DFT results

crystal  symmetry  system  method  remark  result
LaZrSe3 (lanthanum zirconium selenide)  No. 63  -  r2SCAN+rVV10  metallic, and in good metals electrons carry most of the heat  bulk over shear modulus 2.10; longitudinal sound speed 4.60 km/s; transverse sound speed 2.48 km/s; mean sound speed 2.77 km/s; Debye temperature 282 K; minimum lattice thermal conductivity 0.62 W/(m K)
ScInSeS  R3m  -  HSE06 hybrid DFT  -  calculated band gap 0.91 eV
RaAs3 (radium arsenide)  No. 12  -  r2SCAN+rVV10  -  interband onset 0.62 eV; sunlight absorbed by an opaque piece 64 %; daylight through a 10 nm film 37 %; width of hyperbolic range 0.00 eV; mean interband ε2 from 800 to 2500 nm 2.9
Zr3Sn2S8 (zirconium tin sulfide)  No. 12  recoil-free γ-ray resonance absorption by tin-119  r2SCAN+rVV10  -  isomer shift against CaSnO3 or SnO2 (Sn) 3.80 mm/s; quadrupole splitting (Sn) -0.37 mm/s; field gradient Vzz (Sn) 3.89 ×10²¹ V/m²; field gradient's asymmetry (Sn) 0.96
Rb4CeO4 (rubidium cerium oxide)  No. 2  -  r2SCAN meta-GGA  -  mean Bader basin volume (Rb) 28.0 Å³; mean Bader basin volume (Ce) 20.8 Å³; mean Bader basin volume (O) 21.0 Å³
Ba3Cu2Zn2As4 (barium copper zinc arsenide)  No. 164  -  r2SCAN+rVV10  -  permittivity at 633 nm (ε1) 15; permittivity at 633 nm (ε2) 13
CuInF5 (copper indium fluoride)  No. 15  -  r2SCAN+U  -  electrons per atom (filled shells, Cu 3d) 9.1; band centre from the valence band top (filled shells, Cu 3d) -2.65 eV; electrons per atom (filled shells, In 5s) 0.4; band centre from the valence band top (filled shells, In 5s) -5.40 eV; electrons per atom (filled shells, In 5p) 0.5; band centre from the valence band top (filled shells, In 5p) -3.54 eV
KNaAl2Br8  R-3  -  r2SCAN+rVV10  -  mean Bader basin volume (K) 25.3 Å³; mean Bader basin volume (Na) 9.8 Å³; mean Bader basin volume (Al) 5.3 Å³; mean Bader basin volume (Br) 40.9 Å³